First-principles data

r2SCAN meta-GGA predicts that an H atom (neighbours Ga at 1.65 Å (which has 3 O), In at 1.96 Å (3 O); nearest O at 2.78 and 2.80 Å) at an O vacancy holding one H (charge -1; as H on metal; the missing O was bonded to 2 In and 1 Ga; nearest metals Ga at 1.9 Å, In at 2.0 Å, In at 3.1 Å, Zn at 3.1 Å and In at 3.8 Å) in amorphous InGaZnO4 of low density (4.75 g/cm³) (remark: such values missed their lab check, which had only other elements; a learned potential made the glass; it may ionize in a larger cell; metals trap two of the electrons, and in HSE06 such forms are almost never as stable as charge +1) has an electric quadrupole coupling constant C_Q of the ²H nucleus of 0.056 MHz and an asymmetry parameter of the nuclear quadrupole interaction of 0.56.
harmonic transition-state theory on optB88-vdW//rev-vdW-DF2 predicts that COH* → OH* + C* on Ru/Si-terminated RuSi(110) (CsCl structure) (remark: the same calculation in rev-vdW-DF2 missed its lab check on barriers; the surface itself rearranges; a lower minimum than the products' lies just after the saddle) has a log10 of the backward rate constant in site⁻¹ s⁻¹ at 300 °C and unit coverages of 0.8.
PBE0-D3(BJ)//ωB97X-D3(BJ) predicts that gaseous LuBr2 (name: lutetium dibromide) (remark: not checked against measurements) has a VIE of 7.07 eV, an adiabatic IE of 6.91 eV, a vertical electron affinity (VEA) of 1.55 eV, an electron affinity (adiabatic) of 1.71 eV and an anion VDE of 1.81 eV.
transition-state theory on rev-vdW-DF2//r2SCAN+rVV10 gives the reaction O-H* + Si3H8 → O-SiH2(SiH3)* + SiH4 on amorphous SiO2 with 4.1×10¹⁴ OH/cm² (1.45 nm² surface unit cell, gas-phase pressure of 10 Pa) (remark: this method missed its lab check on sticking probabilities; one patch of a glass that a learned potential made; the slab has a lower form; with estimated vibrations) a log10 of the net rate per site in s⁻¹ at 150 °C, ignoring competing reactions of -15.2, a log10 of the net rate per site in s⁻¹ at 250 °C, ignoring competing reactions of -12.5, a log10 of the net rate per site in s⁻¹ at 350 °C, ignoring competing reactions of -10.7 and a log10 of the net rate per site in s⁻¹ at 450 °C, ignoring competing reactions of -9.4.
r2SCAN+rVV10//rev-vdW-DF2 gives surface decomposition of CH2C* to CHC* + H* on the Si termination of tetragonal-phase WSi2(112) (remark: the same calculation in rev-vdW-DF2 missed its lab check; the surface itself rearranges) a forward activation barrier from the adsorbed reactant of 1.07 eV.
LAK on r2SCAN+rVV10 geometries predicts that 2H-WS2:P (P63/mmc, [P] = 5.7×10²⁰ cm⁻³, 1.56% of S sites) (layered crystal in bulk form, neutral dopant superlattice, r2SCAN+rVV10 cell parameters of the undoped host, SOC excluded) (remark: not checked against measurements) has a hole Fermi energy Ev − EF of the undoped host at equal hole density in the rigid-band approximation of 0.368 eV and a DOS at the Fermi level in the rigid-band approximation (undoped host, same hole density) of 2.6e+21 per eV per cm³.
PBE0-D3(BJ)//ωB97X-D3(BJ) gives the reaction MoCl5(AsH3)(g) + e⁻ → MoCl5(g) + AsH3⁺(g) + 2e⁻ (remark: not checked against measurements) an Eth (thermochemical, 0 K) of 10.18 eV.
LC-ωPBE-D3(BJ)/SMD//B3LYP-D4 with no outer waters predicts that the aqueous-phase ligand exchange [Pt(H2O)4]²⁺ + C6H4N3⁻ → [Pt(C6H5N3)(OH)(H2O)2]⁺ + H2O (ligand, in any protonation state: benzotriazole) (remark: the same calculation in ωB97M-V/SMD missed its lab check; the method's mean absolute error on like measurements is 8.8 log units) has a lg K for complex formation at 25 °C of 27.0.
DFT (PBEsol) predicts that pseudomorphic Cu on clean ZrN(100) (remark: the same calculation in r2SCAN+rVV10 missed its lab check on wetting) has a per-atom energy of deposited monolayer 1 relative to the unstrained bulk metal (negative if the film wets the substrate) of 1.14 eV, an energy cost per atom of growing monolayer 2 from strain-free bulk metal of -0.42 eV, an energy cost per atom of growing monolayer 3 from strain-free bulk metal of 0.33 eV, a first-monolayer wetting energy per unit area relative to the bulk metal (negative = wetting) of 1.75 J/m² and a mean adatom binding energy in the first ML, gas-phase atom reference (positive = bound) of 2.93 eV.
r2SCAN+rVV10 predicts that a ferroelectric o-phase (Pca21) Hf0.5Zr0.5O2 (111) layer between two grounded Ru (0001) contacts (6 cation planes thick, ordered alloy, hcp Ru strained to fit the film, abrupt single-domain model, polarization counted from cubic fluorite, polarized from bottom to top, with one added O atom just above cation plane 5 from the bottom (by its place in the cubic fluorite), one per 45 Å², neutral cell, planes counted from the interface that the polarization points away from) (remark: not checked against measurements) has a plane-resolved DOS at E = EF in cation plane no. 1 of 0.088 per eV per cation, a plane-resolved DOS at E = EF in cation plane no. 2 of 0.0054 per eV per cation, a plane-resolved DOS at E = EF in cation plane no. 3 of 0.00028 per eV per cation, a plane-resolved DOS at E = EF in cation plane no. 4 of 0.00029 per eV per cation, a plane-resolved DOS at E = EF in cation plane no. 5 of 0.0071 per eV per cation and a plane-resolved DOS at E = EF in cation plane no. 6 of 0.12 per eV per cation.
rev-vdW-DF2 gives the conversion of adsorbed CH3C(O)CHC(CH2)O and adsorbed oxygen into adsorbed CH2C(O)CHC(CH2)O and adsorbed OH on Rh(111) (remark: the barrier may be too low, as DFT didn't follow the whole path) a C-H separation at the saddle point for the dissociating bond of 1.62 Å, a forming H-O bond distance at the TS of 1.09 Å, a modulus of the imaginary harmonic frequency of the transition structure on a rigid slab of 197 cm^-1, a q_Bader(ads) at the TS of -1.33 e and a change in forward activation energy on including zero-point energy of -0.10 eV.
transition-state theory on HSE06-D3(BJ)//r2SCAN+rVV10 gives tricarbonyl(cycloheptatriene)molybdenum adsorbed on a full inhibitor layer of aniline (bound by aniline + OH* → C6H6N* + H2O; 4.5 per nm²) on amorphous Al2O3 with 7.2×10¹⁴ OH/cm² (1.11 nm² supercell) (remark: not checked against measurements; one patch of a glass that a learned potential made; the slab has a lower form; with estimated vibrations) a log10 of the rate constant for non-dissociative desorption in s⁻¹ at 150 °C of 11.8 and a log10 of the rate constant for non-dissociative desorption in s⁻¹ at 250 °C of 13.0.
transition-state theory on HSE06-D3(BJ)//r2SCAN+rVV10 gives RuO4 adsorbed on a full inhibitor layer of butyltrihydroxysilane (bound by Si(nBu)(OH)3 + NH2* → SiC4H11O3* + NH3; 3.4 per nm²), less one molecule per cell, on a-Si3N4 surface bearing 4.3 NH2 groups and 4.3 NH groups per nm² (1.16 nm² supercell) (remark: not checked against measurements; one patch of a glass that a learned potential made; the reference layer relaxed to a lower form; the slab has a lower form; with estimated vibrations) an Arrhenius parameter Ea of molecular desorption at 250 °C of 0.70 eV, a log10 of the rate constant for non-dissociative desorption in s⁻¹ at 150 °C of 7.1, a log10 of the rate constant for non-dissociative desorption in s⁻¹ at 250 °C of 8.7 and a log10 of the rate constant for non-dissociative desorption in s⁻¹ at 350 °C of 9.7.
ωB97M-V without VV10//ωB97X-D3(BJ) predicts that gaseous H2O2 (name: hydrogen peroxide) has a net dipole moment of 1.74 D and a mean static electronic polarisability of 2.20 Å^3.
r2SCAN meta-GGA gives a Zn atom (bonded to 4 O; to 5 O without the defect; 3.99 Å from the defect) at an O vacancy (charge 0; the missing O was bonded to 2 In, 1 Ga and 1 Zn; nearest metals Zn at 1.4 Å, In at 2.3 Å, In at 2.4 Å, Ga at 2.4 Å and Zn at 3.5 Å) in amorphous In-Ga-Zn-O (In:Ga:Zn = 2:1:1) (remark: not checked against measurements; a learned potential made the glass; it may ionize in a larger cell; with the core hole its sign may differ) an initial-state contribution to the Zn 1s binding energy shift from the average over Zn atoms in the defect-free film of 0.29 eV and a Zn 1s binding energy shift in the initial-state approximation, relative to the same atom without the defect of 0.31 eV.
PBEsol ΔSCF on HSE06 geometries predicts that an Al atom (bonded to 3 O at 1.75 to 1.77 Å and 1 F at 1.83 Å; bonded to the added F; 0.5 Å into the amorphous Al2O3 from the interface) at an O vacancy with added F (charge +1; 0.9 Å into the amorphous Al2O3 from the interface) in a stack of a-Al2O3/(-201) β-Ga2O3 heterostructure (remark: atoms' shifts narrowly missed their lab check; one small model of the interface; the glass has partly ordered; the frozen core made Al's shifts 12% off in test molecules) has an Al 2p core-electron binding energy shift (ΔCEBE), zeroed at the interior average of the amorphous Al2O3 film without the defect of 1.04 eV, an initial-state contribution to the Al 2p core-level shift relative to the mean line position inside defect-free amorphous Al2O3 of 1.08 eV and an Al 2p final-state shift, referenced to the mean peak position in the interior of the pristine amorphous Al2O3 of -0.04 eV.
HSE06 hybrid DFT gives an Al dopant on a Ti site in anatase titanium dioxide (charge +1, spin 1, about Cs symmetry, nucleus: O with 1 Al at 1.98 Å and 2 Ti at 2.10 to 2.28 Å, with the most spin, mean of 2 alike) (remark: a lower, rearranged state exists) an atomic p spin population ρp (PAW sphere) of 0.701 electrons.
r2SCAN-D4//PBE0-D3(BJ) predicts that the gas-phase reaction SnH3(SMe) → SnH2 + MeSH (remark: not checked against measurements) has a ΔH(298 K) of reaction of 137.0 kJ/mol.
HSE06 on r2SCAN geometries predicts that an O atom (bonded to 1 In and 3 Zn at 1.95 to 2.22 Å) in amorphous indium-zinc oxide (1:5 In:Zn) (defect-free quenched configuration #2) (remark: such values missed their lab check; a learned potential made the glass) has an electric quadrupole coupling constant C_Q of the O-17 nucleus of 2.22 MHz.
harmonic transition-state theory on r2SCAN+rVV10//rev-vdW-DF2 predicts that the reaction cyclo[C(CHC)CHCHCHCH]* → CHCHC(CHC)CHCH* on Ni(111) (remark: the same calculation in rev-vdW-DF2 missed its lab check on barriers) has a log10 of the rate constant of the forward reaction in s⁻¹ at 200 °C of 2.4, a log10 of the rate constant of the forward reaction in s⁻¹ at 300 °C of 4.2, a log10 of the rate constant of the forward reaction in s⁻¹ at 400 °C of 5.5 and a log10 kb(300 °C) in s⁻¹, backward reaction of 8.7.
rev-vdW-DF2//r2SCAN+rVV10 gives the reaction [CHO2]* + Ru(EtCp)2 → EtCp* + [CHO2]Ru(EtCp)* (Ru(EtCp)2 = bis(ethylcyclopentadienyl)ruthenium) at a full inhibitor layer of HCOOH (bound by HCOOH → CHO2* + ½ H2; 5.6 per nm²) on bare TiN(100) slab (1.78 nm² supercell) (remark: not checked against measurements; from a constrained structure, not a true saddle) an ETS relative to the separated reactants of 3.25 eV and an activation barrier from the adsorbed state of 3.96 eV.
HSE06 hybrid DFT gives La on Hf's site next to interstitial H in monoclinic HfO2 (space group P21/c) (charge -1, spin 1/2, about C1 symmetry, nucleus: O with 4 Hf at 2.12 to 2.22 Å, 2.15 Å from the atom with the most spin) (remark: this charge is never the stable one) a ¹⁷O A-tensor eigenvalue of smallest magnitude of 0.96 MHz, an intermediate-magnitude principal value of the ¹⁷O hyperfine tensor of 1.30 MHz, a ¹⁷O HFC principal value Aii (greatest in magnitude) of -8.85 MHz and a core contribution to the ¹⁷O Fermi contact term of 1.38 MHz.
r2SCAN+rVV10 gives a gain peak (mostly the bend of OH bonded to Si) in the infrared difference spectrum (after less before, reacting groups only, field normal to the surface, 20 cm-1 line width) of the step O-H* + Hf(NEtMe)4 → O-Hf(NEtMe)3* + HNEtMe on Si(100)-(2×1), with one OH and one H on each dimer, and every OH on the same side of the row (1.2 nm² cell) (remark: not checked against measurements; this method's intensities are noisy on Si and Ge, and weak ones by twofold or more; the product may have lower forms) an IR intensity increase ΔI per cell, as one line of the same peak height of 21 km/mol.
PBE0-D3(BJ)//ωB97X-D3(BJ) predicts that the reactant complex of the gas-phase oxidative addition Ir(acac) + CH3OH → IrH(CH3O)(acac) (singlet; acac: acetylacetonate) (remark: not checked against measurements) has a ΔH_298 with respect to the isolated reactants of -113.6 kJ/mol.